DFT results

r²SCAN+D3(BJ) predicts that 1T-PtS<sub>2</sub> (P-3m1, no. 164) (at 3 GPa) has a lattice constant a of 3.551 Å, a lattice constant c of 4.686 Å, a density of 8.409 g/cm³, a mean distance to the nearest neighbour of 2.379 Å, a shortest distance from S to its first shell of neighbours of 2.379 Å and a longest distance from S to its first shell of neighbours of 2.379 Å. In the lab, PtS2 (Cd(OH)2 type, P-3m1) at ambient pressure shows a = 3.543, c = 5.039 Å (293 K, X-ray powder diffraction). In the lab, PtS2 (hexagonal, P-3m1) at ambient pressure shows a density of 7.85 g/cm³ (298 K).